Calculated properties

1. La2CoGaO6 (R-3, #148), temperature: 300: r²SCAN+U share of the heat-carrying phonons' scattering that is by four-phonon collisions at 300 K by the Boltzmann equation in r2SCAN+U 15 %, free path beyond which half of the heat is carried at 300 K by the Boltzmann equation in r2SCAN+U 5.1 nm